## a 4-atom W cluster on bare α-MoO3(010), lowest form found, unreacted with the surface
r2SCAN+rVV10 results
remark: this method missed its lab check; an atom lies within the surface; includes a change of depth between the clusters; a larger cell may hold a lower, longer shape; rests on an intact structure that is metastable against reacting with the surface
energy to split into adsorbed clusters of 2 and 2 atoms: 0.08 eV